DFT results

| crystal | case | method | remark | kinetic energy of the atoms that stay (at the run's end, after 529 fs) [eV] | gain in potential energy (at the run's end, after 529 fs) [eV] | energy carried off by the damping that stands for the surrounding solid (at the run's end, after 529 fs) [eV] |
|---|---|---|---|---|---|---|
| bare Si(100), with buckled dimers (p(2×2)) | one impact of a neutral 50 eV Ar atom, incident at 55° from the normal, on a line that passes 0.80 Å from Si at the top and 1.31 Å from Si 1.4 Å below the top, slab at 0 K | r2SCAN molecular dynamics | one trajectory, not a mean | 3.49 | 9.72 | 15.06 |